Computed values

rev-vdW-DF2 predicts that O2 adsorbed on Ru(10-15) precovered with 8.9 O per nm² (1.35 nm² cell) (remark: this method missed its lab check on clean surfaces; the layer rearranges into a higher form than its reference, and a lower one may exist; an adsorbed state may be short-lived; it may split as it lands; the search may have missed a lower arrangement of the layer) has a change in adsorption energy relative to the clean surface (positive = weaker binding) of 1.12 eV.